Calculated properties

Compound; Symmetry; Theory; Average bond length from Nb to its 8 closest atoms [Å]
orthorhombic Nb2V3Zn; Amm2; r²SCAN; 2.716
Ti6NbV2Zn3; Cmmm; PBEsol; 2.697
orthorhombic Ta5NbCd3Ag; Amm2; r²SCAN; 2.789
NbW3Mo6; Amm2; r²SCAN; 2.756
triclinic W8NbMo; P-1; r²SCAN; 2.762